crystal & symmetry & case & functional & remark & result \\
\hline
alpha-Al2O3 & R-3c & C on O's site next to Zn on Al's site, charge -1, spin 1, about C1 symmetry, nucleus: Al with 5 O at 1.86 to 1.97 Å and 1 C at 2.07 Å, 2.07 Å from the atom with the most spin & PBEsol on HSE06 geometries & - & quadrupole coupling constant C$_Q$(²⁷Al) -3.97 MHz; Voronoi spin population of the atom 0.059 electrons \\
monoclinic gallium oxide & - & Al atom occupying a Ga lattice site neighboring a Li atom occupying a Ga lattice site, charge 0, spin 1, on the Ga site with 4 O at a mean 1.84 Å and the Ga site with 6 O at a mean 2.00 Å, about C1 symmetry, nucleus: Al with 6 O at 1.88 to 1.99 Å, part of the defect, 3.65 Å from the atom with the most spin & DD-PBE0 on HSE06 geometries & - & quadrupole coupling constant C$_Q$(²⁷Al) 2.69 MHz; Voronoi spin population of the atom -0.006 electrons \\
wurtzite AlN & P63mc & O on N's site next to Zr on Al's site, charge +1, spin 1/2, about Cs symmetry, nucleus: Al with 4 N at 1.87 to 1.90 Å, 3.3 Å from the atom with the most spin & PBEsol on HSE06 geometries & - & quadrupole coupling constant C$_Q$(²⁷Al) -1.97 MHz; Voronoi spin population of the atom 0.018 electrons \\
4H-silicon carbide & - & Al atom occupying a Si lattice site neighboring a Be atom occupying a Si lattice site, 4H polytype, charge -1, spin 1, on the hexagonal site of Si and the hexagonal site of Si, about C1 symmetry, nucleus: Al with 4 C at 1.96 to 2.01 Å, part of the defect, 3.63 Å from the atom with the most spin & DD-PBE0 on HSE06 geometries & the ground state is unsure & quadrupole coupling constant C$_Q$(²⁷Al) 6.35 MHz; Voronoi spin population of the atom 0.032 electrons \\
HfO2 & Pca21 & Al on Hf's site next to Sc on Hf's site, charge -1, spin 1/2, about C1 symmetry, nucleus: Al with 6 O at 1.91 to 2.03 Å, part of the defect, 1.91 Å from the atom with the most spin & DD-PBE0 on HSE06 geometries & this charge is never the stable one; the electron may be partly the host's own & quadrupole coupling constant C$_Q$(²⁷Al) -4.26 MHz; Voronoi spin population of the atom -0.009 electrons \\
sinoite (disilicon dinitride oxide) & - & Al atom occupying a Si lattice site neighboring an Al atom occupying a Si lattice site, charge +1, spin 3/2, about C1 symmetry, nucleus: Al with 1 O at 1.68 Å and 3 N at 1.80 to 1.90 Å, part of the defect, 1.86 Å from the atom with the most spin & r²SCAN on HSE06 geometries & the sign means little, as η is near 1 & quadrupole coupling constant C$_Q$(²⁷Al) -9.60 MHz \\
monoclinic ZrO2 & P21/c & Al on Zr's site next to Sc on Zr's site, charge -1, spin 1/2, about C1 symmetry, nucleus: Al with 6 O at 1.86 to 2.05 Å, part of the defect, 2.05 Å from the atom with the most spin & HSE & this charge is never the stable one & quadrupole coupling constant C$_Q$(²⁷Al) 5.04 MHz; η$_{EFG}$ 0.70; Voronoi spin population of the atom -0.007 electrons; s contribution to the site's PAW-sphere spin magnetisation -0.002 electrons; integrated p spin density inside the atomic PAW sphere -0.004 electrons; d-orbital spin population in the atom's PAW sphere -0.001 electrons \\
cubic yttrium oxide & #206 & Al atom occupying an Y lattice site neighboring a Zr atom occupying an Y lattice site, charge 0, spin 1/2, on the Y site with 6 O at a mean 2.28 Å and the Y site with 6 O at a mean 2.28 Å, about C1 symmetry, nucleus: Al with 4 O at 1.82 to 1.86 Å, part of the defect, 3.26 Å from the atom with the most spin & PBEsol on HSE06 geometries & - & quadrupole coupling constant C$_Q$(²⁷Al) -10.1 MHz; Voronoi spin population of the atom 0.012 electrons \\